Simulation summary

a-In-Zn-O (cation ratio In:Zn = 1:5), Zn atom (bonded to 4 O; 3.96 Å from the defect) at an O vacancy (charge +2; the missing O was bonded to 1 In and 3 Zn; nearest metals Zn at 2.0 Å, Zn at 2.2 Å, Zn at 2.5 Å, In at 2.6 Å and In at 3.3 Å) by r2SCAN (remark: such values missed their lab check; a learned potential made the glass) => ⁶⁷Zn quadrupolar coupling constant C_Q -22.9 MHz, quadrupole asymmetry parameter η 0.33
gaseous SiCl(NMe2)2, name: chlorobis(dimethylamido)silicon by G0W0@ωB97X-D3(BJ)//ωB97X-D3(BJ) (remark: not checked against measurements) => IE of occupied level 1, numbered from the top with degenerate levels merged 7.6 eV, IE of occupied level 2, numbered from the top with degenerate levels merged 8.9 eV, IE of occupied level 3, numbered from the top with degenerate levels merged 9.2 eV, IE of occupied level 4, numbered from the top with degenerate levels merged 9.8 eV, IE of occupied level 5, numbered from the top with degenerate levels merged 11.5 eV, IE of occupied level 6, numbered from the top with degenerate levels merged 11.7 eV
the reaction CH3CH2OH* → CH2CH2OH* + H* on Ir(111) precovered with 1.9 (Cp) per nm², 1.61 nm² cell by rev-vdW-DF2 (remark: this method missed its lab check on clean surfaces' barriers; the layer has a lower arrangement that the search missed; any barrier to entering the layer is left out) => energy of the activated complex relative to the reactant in the gas phase 0.15 eV
otherwise clean GaSb(110), reaction AsH3(g) + Cl* → AsH2* + HCl(g) (exchange with a surface group; the molecule's H atom bonds to the surface group's Cl atom, and the rest of the molecule stays on the surface) at a surface Ga atom, a neighbouring Sb bears H, 1.58 nm² cell by transition-state theory on rev-vdW-DF2//r2SCAN+rVV10 (remark: not checked against measurements; the products lie above the transition state) => log10 of the number of barrier crossings per second per free site from the gas at 1 Torr, 400 °C 1.8, log10 of the number of barrier crossings per second per free site from the gas at 1 Torr, 550 °C 2.1, log10 of the number of barrier crossings per second per free site from the gas at 1 Torr, 700 °C 2.4, base-10 logarithm of the rate constant (s⁻¹) at 400 °C, with the adsorbed state as the initial state 8.2, base-10 logarithm of the rate constant (s⁻¹) at 550 °C, with the adsorbed state as the initial state 9.1, base-10 logarithm of the rate constant (s⁻¹) at 700 °C, with the adsorbed state as the initial state 9.8
organosilicate glass (SiCOH) with CH3/Si = 1 (Si22C22O33H66 model), one Kr atom, at one cell's lowest site, centred 2.64 Å from the nearest atom of the undisturbed glass, closest contact Kr to H 2.80 Å by rev-vdW-DF2 on r2SCAN+rVV10 geometries (remark: not checked against measurements; the glass is a bond-switching model) => E(host + dissolved gas) − E(host) − E(free gas) -0.18 eV
hydroxylated monoclinic HfO2(-111), with 2.3 terminal OH and 2.3 bridging OH per nm², band of the Al-O stretch of OH bonded to Al and Hf (mixed with the bend of OH bonded to Al and Hf; one mode per cell) at the reacting site after the step O-H* + AlMe3 → O-AlMe2* + CH4, 1.3 nm² cell by rev-vdW-DF2 (remark: the product may have lower forms) => average interatomic distance in the bonds that stretch 1.865 angstrom
RuOF4(ads) → RuF4(ads) + O(ads) on Ru(0001) at a NH precoverage of 7.9 nm⁻², 1.02 nm² cell by harmonic transition-state theory on rev-vdW-DF2 (remark: this method missed its lab check on clean surfaces' barriers; the layer rearranges into a higher form than its reference, and a lower one may exist; may be too fast, as any rise to the separated fragments isn't counted) => base-10 logarithm of the forward reaction rate constant in s⁻¹ at 200 °C 6.8, base-10 logarithm of the forward reaction rate constant in s⁻¹ at 300 °C 8.0, base-10 logarithm of the forward reaction rate constant in s⁻¹ at 400 °C 8.8, log10(reaction probability per collision from the gas) at 300 °C, site blocking by the layer ignored 0.0
AlClF(ads) → AlCl(ads) + F(ads) on Al-terminated NiAl(100) by rev-vdW-DF2 (remark: this method puts whole depositions too far uphill) => reaction energy for separately adsorbed reactants and products -0.42 eV
abstraction reaction WOF4 + SiCl3 → WOF3 + SiCl3F in the gas phase by transition-state theory with Eckart tunneling on ωB97M-V//ωB97X-D3(BJ) (remark: not checked against measurements; strong spin-orbit coupling is left out) => log10 of the per-collision reaction probability at 100 °C in the high-pressure limit -8.7, log10 of the per-collision reaction probability at 200 °C in the high-pressure limit -8.0, log10 of the per-collision reaction probability at 300 °C in the high-pressure limit -7.6, log10 of the per-collision reaction probability at 400 °C in the high-pressure limit -7.2
bare GaAs(111)B surface in its (2×2) phase, reaction AsH2C(CH3)3(g) → AsHC(CH3)3* + H* (dissociative adsorption) at two atoms of one trimer (bare As and bare As), 1.66 nm² cell by r2SCAN+rVV10 => transition-state interatomic distance of the As–As bond made in the reaction 3.04 angstrom, transition-state interatomic distance of the H–As bond made in the reaction 2.30 angstrom, TS bond length of the As–H bond that is cleaved 1.59 angstrom, lower bound on the magnitude of the imaginary frequency at the transition state 111 cm-1
beta-Si3N4, vacancy–O defect pair (V_N–O_N), on the N site with 3 Si neighbours at a mean 1.73 Å and the N site with 3 Si neighbours at a mean 1.74 Å, net spin 0 μB at charge +2 and 1 μB at charge +1, in a metastable form at charge +2 by HISS (remark: one charge is never the lowest (negative U); the pair isn't bound at some charges; from an extrapolated curve; such barriers missed their lab check, and real ones can be far lower) => Eb,n (classical, CC diagram, q = +2 before capture) 1.94 eV
clean (110) surface of In0.5Ga0.5As, surface Ga atom (bonded to 3 As, and to O of the adsorbate; 0.6 Å below the adsorbate-free surface's top heavy atom) beside intact adsorbed HCOOH, coverage 0.69 per nm² by r2SCAN ΔSCF on r2SCAN+rVV10 geometries (remark: its lab check passed, but had no case like this; the alloy is an ordered stand-in; its calibration, in a metal, may not carry over) => Ga 2p3/2 core-level binding energy (CLBE, from the surface's pre-adsorption vacuum level, aligned to one measured peak) 1121.95 eV